Q: What does PBEsol+DMFT at 600 K give for NiAl3O8H4 [P21]?
A: The proportion of states on the magnetic ions at that gap's poorer edge is 47 %.

Task: estimate the PBEsol+DMFT at 600 K result for KNiAl2(PO4)3·2H2O [C2/c].
Answer: proportion of states on the magnetic ions at that gap's poorer edge 61 %

Q: What does PBEsol+DMFT at 600 K give for Ni2VO4 [I41/amd] (double counting: following, bands: pbesol, kelvin: 600)?
A: The proportion of states on the magnetic ions at that gap's poorer edge is 0.00 %.